MgCoO2 in #123 / BLYP (remark: not the ground state) / volume per atom: 10 Å^3/atom
ordered Cs0.5K0.5NaSe in #99 / PBEsol / hole eff. mass (directional harmonic avg.): 1.090 m0 / shear modulus (VRH average): 9.63 GPa / VRH Young's modulus: 25.08 GPa / second-order elastic constant C11: 38.81 GPa / second-order elastic constant C12: 7.35 GPa